DFT-PBEsol run on Hg3ZnS2Te2 (space group Pmm2), on the lattice of Cd3ZnS2Te2 finished: calculated energy band gap = 0.0 eV
HSEsol run on GeSi2 (space group Imma), -3% biaxial strain in the (001) plane finished: calculated energy band gap = 0.6 eV
MS2 run on InAlBSb3 (space group P3m1, No. 156) finished: calculated energy band gap = 0.0 eV
HISS+SOC run on Cd3HgZn2Te6 (space group P3m1, No. 156), pressurized to 1.5 GPa finished: calculated energy band gap = 1.2 eV